O dangling bond (backed by one Si) near the interface of SiO2 on Si(110), a-SiO₂ side of interface 1, d = 5.8 Å
functional: TASK
remark: one site in one model; one charge is only metastable; the same calculation in HSE06 missed its lab check
(0/-1) charge transition level above the Si VBM: -0.36 eV

H_i close to the Si(001)–Si₄O₅N₂ boundary, host a-Si₄O₅N₂, depth from interface 2: 1.9 Å, bonded neighbors: 1 N at q = +1, 1 Si at q = -1
functional: HISS
remark: one site in one model; one charge is only metastable; the same calculation in HSE06 missed its lab check
(+1/0) charge transition level above the Si VBM: 1.61 eV

O vacancy near the interface of HfO₂/SiO₂ on the (110) surface of Si, site bound to 3 Hf in a-HfO₂, 0.9 Å away from interface 2, the first between SiO₂ and HfO₂
functional: r2SCAN meta-GGA
remark: one site in one model; a metastable level in HSE06; the same calculation in HSE06 missed its lab check
(+1/0) charge transition level above the Si VBM: 0.44 eV

an O vacancy near the interface of HfO2 on Si(001), 5.3 Å into the amorphous HfO2 from interface 1, the upper (001) face of Si against HfO2, at a site bonded to 3 Hf
functional: r2SCAN meta-GGA
remark: one site in one model; one charge is only metastable; the defect moves or rebonds away from this site; not converged with the cell's size; a lower structure may be missing; the same calculation in HSE06 missed its lab check
(+2/+1) charge transition level above the Si VBM: 2.13 eV
(+2/0) charge transition level above the Si VBM: 1.77 eV

N vacancy near the Si₃N₄-on-Si(001) interface after S addition to the defect, in the silicon, 0.1 Å away from interface 1
functional: HISS
remark: one site in one model; one charge is only metastable; the same calculation in HSE06 missed its lab check
(+1/0) charge transition level above the Si VBM: 1.54 eV
(0/-1) charge transition level above the Si VBM: 1.69 eV